Calculated properties

Calculations on CsFeCuAs$_{2}$ (cesium iron copper arsenide) [No. 129] with DFT (r2SCAN) yield a density of 5.50 g/cm³, an energy above competing phases of 72 meV/atom, a cohesive energy of 3.29 eV/atom and a states at Fermi level of 0.52 per eV per atom.
Calculations on Mg4TlSbAs2 [P4/mmm] with DFT (r2SCAN) yield a density of 4.47 g/cm³ and a cohesive energy of 2.64 eV/atom.
Calculations on ZrIrP (zirconium iridium phosphide) [No. 62] with DFT (r2SCAN) yield a density of 11.32 g/cm³, an energy above competing phases of -65 meV/atom, a cohesive energy of 6.66 eV/atom and a states at Fermi level of 0.13 per eV per atom.
Calculations on intermetallic Na$_{2}$PtHg [No. 216] with DFT (r2SCAN) yield a density of 9.38 g/cm³, an energy above competing phases of 69 meV/atom, a cohesive energy of 2.31 eV/atom and a states at Fermi level of 0.30 per eV per atom.